Calculations on an O atom (bonded to 1 In, 2 Ga and 1 Zn; 3.36 Å from the defect) at interstitial H (charge +1; as a hydroxyl; nearest metals Ga at 2.4 Å, Zn at 2.5 Å, Zn at 2.6 Å, In at 2.9 Å and Zn at 2.9 Å) in amorphous InGaZnO4 (cooled at 270 K/ps) with DFT-r2SCAN (remark: not checked against measurements; a learned potential made the glass; includes a lasting rearrangement of the glass; without the cell's charged background, about 0.2 eV higher per unit of positive charge; with the core hole its sign may differ) yield an initial-state O 1s binding energy relative to the average for oxygen in the defect-free film of 0.74 eV and an O 1s binding energy shift without final-state effects, relative to the same atom in the absence of the defect of 0.03 eV.